Calculated properties

Calculations on the (11$\bar{2}$0) face of Ge$_9$C (R3m, rhombohedral) (film 5.8 angstroms in thickness) with hybrid DFT (HSE06) yield a calculated band gap of 0.0 eV.
With r²SCAN+D4, we obtain for Sr at the Cs position (Sr(Cs)) in ThCs2Br5I (I4mm, tetragonal) (substituted fraction x = 1/8) a net spin moment of the cell of 1 μB and a largest spin moment on one atom of 0.253 μB.